Simulation summary

ordered MoOI$_{0.5}$Br$_{1.5}$ [P1] / PBEsol+SOC / highest atom-resolved orbital moment m$_L$ in absolute value 0.036 Bohr magnetons
MnZnCo$_2$Se$_4$ [P$\bar{4}$2m] / PBEsol+SOC / highest atom-resolved orbital moment m$_L$ in absolute value 0.165 Bohr magnetons